Computed values

* MgScRhZn [F-43m], (110) surface, 11.3 Å film: BEEF-vdW (remark: doubtful: it includes the strain energy of another functional's geometry) surface energy 1.2 J/m2
* MgBa2P2 [Cmc21], (100) slab, 8.9-Å-thick slab: r²SCAN surface energy 0.8 J/m2
* Th2Ge [I4/mcm], (101) slab, 6.9-Å-thick slab: HSE06 (remark: doubtful: it includes the strain energy of another functional's geometry) surface energy 1.4 J/m2
* AuSrBa4 [P21/m], (110) slab, 10.6-Å-thick slab: HSE06 (remark: doubtful: it includes the strain energy of another functional's geometry) surface energy 0.3 J/m2
* K2CsAsO4 [I-42m], (100) slab, 9.6-Å-thick slab: SevenNet-l3i5 (machine-learned potential) surface energy 0.3 J/m2
* AgBS2 [P21], (100) surface, 13.0 Å film: HISS (remark: doubtful: it includes the strain energy of another functional's geometry) surface energy 0.1 J/m2
* Zn2Ca3Si4 [C2/m], (010) slab, 8.2-Å-thick slab: HSE12s (remark: doubtful: it includes the strain energy of another functional's geometry) surface energy 1.0 J/m2
* TaPt8 [I4/mmm], (110) surface, 17.7 Å film: PBEsol surface energy 2.1 J/m2
* Ca2Zn3Al [P63/mmc], (10-10) surface, 14.5 Å film: LDA (remark: doubtful: it includes the strain energy of another functional's geometry) surface energy 1.3 J/m2
* NiMgP [P4/nmm], (100) slab, 11.3-Å-thick slab: MACE-MPA-0 (machine-learned potential) surface energy 0.9 J/m2
* Zn2Y3Si4 [C2/m], (110) slab, 11.3-Å-thick slab: HSE06 (remark: doubtful: it includes the strain energy of another functional's geometry) surface energy 1.3 J/m2
* LiSeAsS [Cm], (010) slab, 7.9-Å-thick slab: PBEsol surface energy 0.3 J/m2
* ordered CdS0.4Se0.2Te0.4 [Cm], (010) slab, 8.7-Å-thick slab: LDA (remark: doubtful: it includes the strain energy of another functional's geometry) surface energy 0.4 J/m2
* PdIr2Si2 [P4/mbm], (100) slab, 7.0-Å-thick slab: LDA (remark: doubtful: it includes the strain energy of another functional's geometry) surface energy 2.4 J/m2
* GeSi2O6 [C2/c], (001) slab, 9.0-Å-thick slab: HSE06 surface energy 1.9 J/m2
* Pd2InSb [P21/c], (001) surface, 6.1 Å film: PBEsol surface energy 1.2 J/m2
* Ga3Pd [Cmcm], (100) slab, 6.8-Å-thick slab: optB88-vdW (remark: doubtful: it includes the strain energy of another functional's geometry) surface energy 0.9 J/m2
* Ag2Mg5Ca [Immm], (010) slab, 13.0-Å-thick slab: MACE-MPA-0 (machine-learned potential) surface energy 0.7 J/m2
* La3Ir [Pnma], (100) surface, 11.0 Å film: PBEsol surface energy 1.1 J/m2
* ordered Cd0.4Zn0.6S0.4Te0.6 [R3m], (11-20) slab, 8.4-Å-thick slab: HSE06 surface energy 0.2 J/m2
* NiIrY2 [P21/m], (100) slab, 10.4-Å-thick slab: LDA (remark: doubtful: it includes the strain energy of another functional's geometry) surface energy 1.3 J/m2
* Pd8Si2S [C2/m], (110) slab, 3.8-Å-thick slab: HSE06 (remark: doubtful: it includes the strain energy of another functional's geometry) surface energy 1.2 J/m2
* ordered PbSe0.5Te0.5 [I41/amd], (100) slab, 9.4-Å-thick slab: LDA (remark: doubtful: it includes the strain energy of another functional's geometry) surface energy 0.3 J/m2
* La3PSe2 [C2/m], (010) slab, 12.7-Å-thick slab: r2SCAN+SOC (remark: doubtful: it includes the strain energy of another functional's geometry) surface energy 1.3 J/m2